Calculated properties

According to r2SCAN+rVV10, CsKSb2Zn2 [P-3m1, no. 164] has a minimum Zn–Sb interatomic distance of 2.61 angstrom, a minimum K–Zn interatomic distance of 3.66 angstrom and a minimum Cs–Sb interatomic distance of 3.97 angstrom.

According to r²SCAN, Au3CuZn [C2/c, no. 15] has a minimum Cu–Au interatomic distance of 2.68 angstrom and a minimum Au–Zn interatomic distance of 2.69 angstrom.

According to r²SCAN, MgZrCu4 [F-43m] has a Cu–Cu nearest-neighbor distance of 2.47 angstrom, a minimum Mg–Cu interatomic distance of 2.90 angstrom and a minimum Zr–Cu interatomic distance of 2.90 angstrom.

According to r²SCAN, Mo2Ti2V [R-3m, no. 166] has a Mo–Mo nearest-neighbor distance of 2.60 angstrom, a minimum Ti–Mo interatomic distance of 2.66 angstrom and a minimum V–Mo interatomic distance of 2.73 angstrom.

According to r2SCAN+U, MnO3Zr [R3c, no. 161] has a minimum Zr–O interatomic distance of 2.05 angstrom and a minimum Mn–O interatomic distance of 2.12 angstrom.

At the r²SCAN level, Sc7Sn3N2 [Cmmm] shows a minimum Sc–N interatomic distance of 2.19 angstrom and a minimum Sc–Sn interatomic distance of 3.07 angstrom.

According to r2SCAN+rVV10, La2SSe [Pmmn, no. 59] has a minimum La–S interatomic distance of 2.92 angstrom and a minimum La–Se interatomic distance of 2.99 angstrom.

At the r²SCAN level, BS4Sc5 [I4/m, no. 87] shows a minimum Sc–B interatomic distance of 2.37 angstrom and a minimum Sc–S interatomic distance of 2.59 angstrom.

At the r²SCAN level, CoIrPtRh [P4mm, no. 99] shows a minimum Co–Ir interatomic distance of 2.60 angstrom, a minimum Co–Pt interatomic distance of 2.64 angstrom and a minimum Rh–Ir interatomic distance of 2.67 angstrom.

At the r²SCAN level, F12Rb6Th [R-3, no. 148] shows a minimum Th–F interatomic distance of 2.24 angstrom, a F–F nearest-neighbor distance of 2.42 angstrom and a minimum Rb–F interatomic distance of 2.74 angstrom.

At the r2SCAN+U+rVV10 level, NiSnF6·6H2O [R-3, no. 148] shows a minimum O–H interatomic distance of 0.97 angstrom, a minimum H–F interatomic distance of 1.75 angstrom, a minimum Sn–F interatomic distance of 1.97 angstrom and a minimum Ni–O interatomic distance of 2.04 angstrom.

According to r²SCAN, CaCu2In2 [C2/m] has a Cu–Cu nearest-neighbor distance of 2.50 angstrom, a minimum Cu–In interatomic distance of 2.64 angstrom and a minimum Ca–Cu interatomic distance of 3.01 angstrom.

At the r2SCAN+U level, CaCuMg6O8 [P4/mmm, no. 123] shows a minimum Cu–O interatomic distance of 1.95 angstrom, a minimum Mg–O interatomic distance of 2.03 angstrom and a minimum Ca–O interatomic distance of 2.18 angstrom.

At the r²SCAN level, Hf3Zr2P2 [C2/m] shows a minimum Hf–P interatomic distance of 2.63 angstrom and a minimum Zr–P interatomic distance of 2.67 angstrom.

At the r²SCAN level, Al4BaCa [P-3m1, no. 164] shows an Al–Al nearest-neighbor distance of 2.82 angstrom, a minimum Ca–Al interatomic distance of 3.33 angstrom and a minimum Ba–Al interatomic distance of 3.43 angstrom.

According to r2SCAN+U, LaCo2PaO6 [R-3] has a minimum Co–O interatomic distance of 2.05 angstrom, a minimum Pa–O interatomic distance of 2.19 angstrom and a minimum La–O interatomic distance of 2.44 angstrom.

At the r²SCAN level, HfMoPtZr [P4mm, no. 99] shows a minimum Hf–Mo interatomic distance of 2.85 angstrom, a minimum Zr–Mo interatomic distance of 2.85 angstrom and a minimum Hf–Pt interatomic distance of 2.88 angstrom.

At the r2SCAN+rVV10 level, SeSr [P6_3/mmc, no. 194] shows a minimum Sr–Se interatomic distance of 3.14 angstrom.

At the r²SCAN level, BTiV [Cmcm, no. 63] shows a B–B nearest-neighbor distance of 1.79 angstrom, a minimum Ti–B interatomic distance of 2.35 angstrom and a minimum V–B interatomic distance of 2.46 angstrom.

According to r²SCAN, SrAuAl4Ge2 [R-3m] has a minimum Al–Ge interatomic distance of 2.58 angstrom, a minimum Au–Al interatomic distance of 2.59 angstrom and a minimum Sr–Ge interatomic distance of 3.18 angstrom.

At the r2SCAN+rVV10 level, Cs7TaP4 [Pmn21] shows a minimum Ta–P interatomic distance of 2.40 angstrom and a minimum Cs–P interatomic distance of 3.36 angstrom.

According to r2SCAN+rVV10, AgCsI8In2 [P-3, no. 147] has a minimum In–I interatomic distance of 2.73 angstrom, a minimum Ag–I interatomic distance of 3.01 angstrom and a minimum Cs–I interatomic distance of 4.24 angstrom.

At the r²SCAN level, InMg4Pd [I4/mcm, no. 140] shows a minimum Mg–Pd interatomic distance of 2.79 angstrom and a minimum Pd–In interatomic distance of 2.84 angstrom.

According to r²SCAN, Mg5Rh2Ir [I4/mmm] has a minimum Mg–Ir interatomic distance of 2.73 angstrom, a Mg–Mg nearest-neighbor distance of 2.73 angstrom and a minimum Mg–Rh interatomic distance of 2.73 angstrom.